gas-phase reaction TiCl(OH)3 → TiCl(OH)2 + OH; a collision-limit estimate on PBE0-D3(BJ) (remark: not checked against measurements); log10 of an upper bound on the high-pressure rate constant in s⁻¹ (200 °C) -27.9; log10 of an upper bound on the high-pressure rate constant in s⁻¹ (300 °C) -19.9; log10 of an upper bound on the high-pressure rate constant in s⁻¹ (400 °C) -14.2
the gas-phase reaction B(vinyl)Cl2 → BCl2 + vinyl; a collision-limit estimate on ωB97M(2)//PBE0-D3(BJ) (remark: not checked against measurements); log10 of an upper bound on the high-pressure rate constant in s⁻¹ (200 °C) -35.2; log10 of an upper bound on the high-pressure rate constant in s⁻¹ (300 °C) -25.7; log10 of an upper bound on the high-pressure rate constant in s⁻¹ (400 °C) -19.1